Crystal & Symmetry & Case & Theory & non-dissociative CH4 adsorption energy with the r2SCAN functional [eV] \\
\hline
FePd8 & I4/mmm & (301) surface & DFT-r2SCAN & -0.11 \\
In5As3Se3 & Pmm2 & (110)-oriented surface & DFT-r2SCAN & -0.14 \\